Computed values

PBEsol predicts that Mg3PdAl3Ge2 (space group P-62m) has a density of states N(E) averaged over approximately E_F ± 0.2 eV of 0.190 states/eV per atom, a Hill shear modulus of 42.69 GPa, an isotropic Young's modulus in the Voigt–Reuss–Hill (VRH) scheme of 109.0 GPa, an elastic tensor component C11 of 141.9 GPa, an elastic tensor component C12 of 50.05 GPa and an elastic tensor component C13 of 55.24 GPa.
r2SCAN+rVV10 predicts that Sc2Zr2O7 (space group C2/m) has a calculated E_gap of 4.9 eV.
r2SCAN predicts that Pb on the In site (Pb_{In}) in Fr2AgInCl6 (space group Fm-3m) (1 in 4) (remark: doubtful) has a net μ_spin per cell of 0.251 μB and a highest spin magnetic moment among all atomic sites of 0.028 μB.
MS1 predicts that ordered Hf0.25Zr0.75Se3 (space group Cm) (remark: doubtful: it includes the strain energy of another functional's geometry) has a ΔE_f of -1.1 eV/atom.